Computed values

Pb$_{6}$Sn$_{2}$Se$_{3}$Te$_{5}$ (space group Amm2), neutral Pb$_{\mathrm{i}}$ center, 32-atom cell, from the pure elements by PET-MAD-S 1.6 (machine-learned potential) => E$_{form}$ 2.1 eV